## 4H-silicon carbide (space group P6₃mc, no. 186), Ga_Si–Cl_C, 4H polytype, charge +1, spin 1/2, on the hexagonal site of C and the hexagonal site of Si, about Cs symmetry, nucleus: Si with 4 C at 1.89 to 1.91 Å and 1 Si at 2.63 Å, 2.63 Å from the atom with the most spin
PBEsol on HSE06 geometries results
remark: the isotropic part lacks core polarization
A_iso(²⁹Si): 2.80 MHz
A_dip(²⁹Si) (A∥ = A_iso + 2A_dip): -1.34 MHz